First-principles data

Compound & Symmetry & System & Method & Remark & γ_surf [J/m^2] \\
\hline
MgCdZnSe3 & P63mc, #186 & (10-10) facet, 3.6 Å thick film & GAM & doubtful: it includes the strain energy of another functional's geometry & 0.20 \\
Ru3CoNiAl5 & P4mm & (110) surface, 6.3 Å film & MACE-MPA-0 (machine-learned potential) & - & 2.07 \\